Computed values

We ran r²SCAN+rVV10 on K2CoF2Br2 in #12 ((001) biaxial strain, ε = +1%) and found that its net spin moment is 0.43 Bohr magnetons per atom.
When NbMnRuIr in #216 ((111) plane strained biaxially by +1%, remaining dimensions unchanged) is calculated with r²SCAN, the min. optical phonon freq. at Γ (imag. as negative) is 171.2 cm⁻¹.